## ScS in R-3m, rhombohedral, biaxially strained by +3% in the (111) plane
r2SCAN results
D(E) averaged from about 0.4 eV below to about 0.4 eV above EF: 0.528 states/eV per atom

## GeSiO₄ in C222₁, orthorhombic, (110) slab, 15.0 Å slab
PBE results
conduction band minimum below the vacuum level: 4.20 eV

## TiWCP in R3m, rhombohedral, (11-20) slab, 7.8 Å slab
PBEsol results
E_surf: 2.39 J m-2

## ThPd₂Si₂, (100) thin film, around 10 angstroms thick, outermost palladium swapped out for manganese
r2SCAN results
WF: 4.05 eV

## In₅AlN₆ in P3m1, trigonal, neutral V_In defect (site 2 of 5), supercell size: 36 atoms, reference: pure elements
PBE results
defect formation enthalpy ΔHf: 6.01 eV

## Ge₁₁Si in P1, triclinic, neutral V_Ge defect (site 3 of 11), 24-site supercell
GFN1-xTB (tight binding) results
theoretical E_gap (HOMO-LUMO): 0.000 eV

## Ga₈Se₅S₃, two-dimensional (2D) nanosheet
PBEsol results
remark: doubtful
conduction band minimum below the vacuum level: 3.83 eV

## Ag2CuSn in Pmn21
PBEsol results
D(E) averaged from about 0.2 eV below to about 0.2 eV above EF: 0.273 states/eV per atom